Ba3B2C4N4 [C2/m]; r2SCAN+rVV10; minimum optical vibrational frequency: 51 cm^-1; ω_max(Γ) with LO–TO splitting: 1992 cm^-1; total width of the hyperbolic bands: 285 cm^-1; wavenumber of the lowest infrared-active vibration: 75 cm^-1
h-BN [P6_3/mmc]; r2SCAN+D4; minimum optical vibrational frequency: 50 cm^-1; ω_max(Γ) with LO–TO splitting: 1625 cm^-1; total width of the hyperbolic bands: 318 cm^-1